First-principles data

| formula | functional | minimum interfacial distance [Å] | dipole-induced potential shift at the interface [eV] |
|---|---|---|---|
| PbS(100) (Fm-3m) with a Ta(100) (Im-3m) overlayer | r2SCAN+rVV10 | 2.43 | -0.22 |